Calculated properties

Compound, Space group, Case, Functional, Remark, Substitution energy [eV]
Mg6RhAg, No. 12, "In substitutional on Mg (13-fold site), 1 of 24 replaced", HSE06, -, -0.16
Cs2Pt3Se4, No. 69, "Br substitutional on Se, 1 of 16 replaced", r2SCAN+D3(BJ), -, 1.15
γ-Sr2GeSe4, -, "Bi substitutional on Se (3-fold site), 1 of 16 replaced", LDA, doubtful: it includes the strain energy of another functional's geometry, 2.34
IrNi3Si2, No. 26, "Cu substitutional on Ni (next to 8 Ni and 5 Si), 1 of 12 replaced", PBEsol, -, 0.67
Mg5Zn2In, Fmmm, "Au substituting for In, 1 in 4", PBEsol, -, -1.26
Sn3Ge5Si4, Cm, "In substituting for Sn (next to 3 Ge and 1 Sn), 1 in 9", rMS-RPBEl, doubtful: it includes the strain energy of another functional's geometry, 0.41
Ta2WVS8, No. 156, "As substitutional on S (site 6 of 8), 1 of 24 replaced", r2SCAN+D3(BJ), -, 2.16
MnRh2Al, Fm-3m, "Cr substituting for Mn, 1 in 8", BEEF-vdW, doubtful: it includes the strain energy of another functional's geometry, 0.48
Hf3ZrRh2, No. 99, "Nb substitutional on Zr, 1 of 4 replaced", HSE06, -, 0.37
Hf5Te4, I4/m, "Ag substituting for Hf (13-fold site), 1 in 15", PBEsol, -, 1.70
GeSi7C7Sn, No. 156, "In substitutional on Si (site 4 of 7), 1 of 21 replaced", r2SCAN+D3(BJ), -, 0.04
Ca3Zn8In3, C2/m, "Cd substituting for In (8-fold site), 1 in 6", LDA, doubtful: it includes the strain energy of another functional's geometry, 0.11
U3As4, No. 220, "Pb substitutional on As, 1 of 16 replaced", PBEsol, -, 2.52
HfPt2S3Se3, P3m1, "P substituting for S (site 1 of 3), 1 in 12", MACE-MPA-0+D3(BJ) (machine-learned potential), -, 0.28
Bi2Si3O9, No. 176, "Re substitutional on Si, 1 of 6 replaced", OFR2, doubtful: it includes the strain energy of another functional's geometry, 6.66
half-Heusler TiPtGe, -, "Na substitutional on Pt, 1 of 8 replaced", MS0, doubtful: it includes the strain energy of another functional's geometry, 7.18
LaAuS2, No. 12, "Pr substitutional on La, 1 of 9 replaced", r²SCAN, -, 0.38
Ba2YTaO6 (barium yttrium tantalate), No. 87, "Hf substitutional on Y, 1 of 4 replaced", HSE06, doubtful: it includes the strain energy of another functional's geometry, 1.35
TiSi4TaC6, No. 156, "P substitutional on Si (site 1 of 4), 1 of 16 replaced", HSE06, -, 0.62
tetragonal silver indium diselenide, -, "Ca substitutional on Ag, 1 of 8 replaced", PBEsol, -, -2.34
BeZn7Te8, No. 38, "In substitutional on Zn (site 1 of 4), 1 of 14 replaced", PET-MAD-S 1.6 (machine-learned potential), -, 0.57
cubic perovskite strontium ferrate(IV), -, "Ir substitutional on Sr, 1 of 8 replaced", r2SCAN-L, doubtful: it includes the strain energy of another functional's geometry, 8.63
Hg8STe7, Fmm2, "V substituting for Hg (site 2 of 4), 1 in 16", r2SCAN+rVV10, doubtful: it includes the strain energy of another functional's geometry, -0.09
Ta10Ge5Si, F222, "W substituting for Ta (4-fold site), 1 in 20", MACE-MPA-0 (machine-learned potential), -, 0.32
RbKCuAs, No. 11, "Ba substitutional on Rb, 1 of 8 replaced", r2SCAN+SOC, doubtful: it includes the strain energy of another functional's geometry, 0.20
Sr3BeN2O, No. 123, "Ga substitutional on Be, 1 of 4 replaced", r2SCAN+rVV10, -, 2.29
HfW2TiSi4, No. 6, "Sb substitutional on Si (site 1 of 4), 1 of 16 replaced", PBEsol, -, 2.35
Nb2Pd, No. 129, "vanadium substitutional on Nb (next to 13 Nb and 1 Pd), 1 of 16 replaced", rev-vdW-DF2, doubtful: it includes the strain energy of another functional's geometry, 0.26
In2Al3P2As3, No. 8, "Be substitutional on Al (next to 1 As and 3 P), 1 of 15 replaced", HSE06, doubtful: it includes the strain energy of another functional's geometry, 1.80
Mg2Zn3SSe4, R3m, "Bi substituting for Mg (site 2 of 2), 1 in 8", r2SCAN+rVV10, -, 4.29
Ag3AsO4 (silver(I) arsenate), No. 218, "Na substitutional on As, 1 of 4 replaced", r2SCAN+SOC, -, 5.18
Cr4ZnC2P, No. 187, "Cd substitutional on Zn, 1 of 4 replaced", PET-OMat-S (machine-learned potential), -, 0.41